Simulation summary

Cu in hcp Ru at the symmetric tilt grain boundary with boundary plane (20-21) and rotation axis [1-210], one solute per 0.72 nm² of boundary area by PBEsol (remark: only its sign in r2SCAN was checked against measurements) => change in Griffith work of interfacial separation per solute atom (Rice-Wang, negative if embrittling), solute at the energetically preferred site on either fracture surface -0.72 eV